Simulation summary

Formula	Symmetry	System	Theory	Surface formation energy [J m-2]
monoclinic LiMnF4	P21/c	(010) facet, t_film = 9.3 Å	DFT (PBEsol)	0.33